PBE run on Pt₂GeSi (Pmc2₁) finished: D(E) averaged from about 0.2 eV below to about 0.2 eV above EF = 0.246 states/eV per atom
revPBE run on Ti2NbAl9 (P-1), neutral Al vacancy (site 2 of 4), 24-atom cell finished: D(E) averaged from about 0.4 eV below to about 0.4 eV above EF = 0.530 states/eV per atom
LDA run on gallium aluminum oxide GaAlO₃ (R3m) (remark: doubtful: it includes the strain energy of another functional's geometry) finished: E_f = -2.56 eV/atom
AM05 run on quaternary Heusler VFeCoAl, (1 1 0) face, 6.0 Å film finished: work function Φ = 4.51 eV
SevenNet-0 (machine-learned potential) run on Ta-Mo-Co compound TaMoCo₂ (Pmmm) finished: atomic volume = 13.5 Å^3/atom
r2SCAN run on O'3-NaNiO₂, (1 0 0) face, 5.0 Å film (remark: doubtful: the cells may differ in a second way, such as a distortion that only some of them made, so their differences needn't come from the stated change) finished: ionisation energy = 6.39 eV
r2SCAN run on AsPTe₃, neutral tellurium vacancy (next to 3 P) in a sheet, 30-atom cell, from the pure elements (remark: doubtful: it includes the strain energy of another functional's geometry) finished: defect formation energy = 1.65 eV
WC run on lead selenide PbSe, (001)-oriented film, about 9 Å thick, with Sn for the outermost Pb finished: ionisation energy = 4.33 eV
PET-OMat-S (machine-learned potential) run on Zr₃CN₂ (Immm), (0 0 1) face, 4.9 Å film finished: surface energy σ = 2.35 J m⁻²
r2SCAN run on AlB2-type CaGa₂, (112̄0) face, 6.5 Å film finished: D(E) averaged from about 0.2 eV below to about 0.2 eV above EF = 0.966 states/eV per atom
HSEsol run on As₄P₃I₃ (Cm), two-dimensional crystal, 1 layer finished: calculated Eg (direct) = 0.691 eV
PBE run on RbO₃Cl (R3m) finished: static dielectric constant κ = 5.6
LDA run on HfSnS2Se2 (Pm), sheet, 1 layer finished: cleavage energy = 0.26 J m⁻²
rSCAN run on tungsten aluminum nitride WAlN₂ (P3m1), (112̄0) face, 8.9 Å film finished: work function Φ = 3.67 eV
rev-vdW-DF2 run on WMo3Te8 (P-6m2), neutral Mo vacancy (site 2 of 2), 36-atom cell, from the pure elements finished: defect formation energy = 3.44 eV
PBEsol run on CdMnSSe (R3m), neutral Cd-on-Mn antisite, 32-atom cell finished: mean radial shift ⟨Δr⟩ of the defect's first neighbours (negative if inward) = 0.092 angstrom, largest atomic shift in the host crystal = 0.095 angstrom